Calculated properties

Q: What does DFT (r2SCAN) give for NOSn2Y6 (Fm-3m)?
A: The field gradient Vzz (Y) is -11.0 ×10²¹ V/m², the field gradient's asymmetry (Y) is 0.00, the field gradient Vzz (Sn) is 0.00 ×10²¹ V/m², the field gradient Vzz (O) is 0.00 ×10²¹ V/m² and the field gradient Vzz (N) is 0.00 ×10²¹ V/m².

Q: What does DFT (r2SCAN) give for Sr2PtZn6 (P-3m1)?
A: The field gradient Vzz (Sr) is 1.15 ×10²¹ V/m², the field gradient's asymmetry (Sr) is 0.00, the quadrupole coupling size (Sr) is 8.50 MHz, the highest NQR line (Sr) is 1.42 MHz, the field gradient Vzz (Zn) is -3.96 ×10²¹ V/m² and the field gradient's asymmetry (Zn) is 0.61.